Computed values

Formula & Space group & Theory & Calculated VBM–CBM gap [eV] & observed \\
\hline
Ga$_{2}$GeO$_{5}$ & P$\bar{1}$, no. 2 & HSE & 4.62 & - \\
ordered Sn$_{0.5}$Ge$_{0.5}$Te & R3m, no. 160 & r2SCAN+rVV10 & 0.43 & - \\
AgScS2 & I41/amd & HSE & 1.45 & - \\
Sr2IrO4 & P-62m & HSE & 1.59 & Sr2IrO4 (I41/acd): optical gap = 0.3 eV (298 K, approximate value, optical conductivity) \\
HfTaMo$_{2}$ & Fm$\bar{3}$m, no. 225 & r²SCAN & 0.00 & - \\
GaIrTeO$_{6}$ & P4$_{2}$nm, no. 102 & HSE & 1.44 & - \\
Ti$_{2}$Ta$_{3}$ & R$\bar{3}$m, no. 166 & r2SCAN+rVV10 & 0.00 & - \\
ZrAsTe & P4/nmm & r2SCAN+D4 & 0.00 & - \\
CaWON2 & P32 & HSE & 2.16 & - \\
2H-CuAlO$_{2}$ & - & DD-r2SCANH with spin-orbit coupling & 3.96 & - \\
Cu$_{9}$Sc$_{5}$Se$_{12}$ & Pm, no. 6 & HSE & 0.99 & - \\
Li$_{3}$YSb$_{2}$ & P$\bar{3}$m1, no. 164 & HSE & 0.15 & - \\
TaReO6 & P1 & r2SCAN+rVV10 & 2.30 & - \\
LiPaO$_{3}$ & Cmcm, no. 63 & HSE & 4.26 & - \\
CuCd$_{3}$AlTe$_{5}$ & P1, no. 1 & r2SCAN+rVV10 & 1.16 & - \\
CdGe6Te7 & R3m & HSE & 1.00 & - \\